Computed values

Compound  Symmetry  System  Method  Unit-cell edge length a [Å]  Lattice constant c [Å]  Average distance from the dopant site to its 8 nearest neighbors [Å]  Change in average atomic volume [%]
Au₄TiZn₃  P4/mmm  Ni substitutional on Au (Ni_Au), 1 out of 16  DFT-r2SCAN  4.416  6.472  2.629  -1.406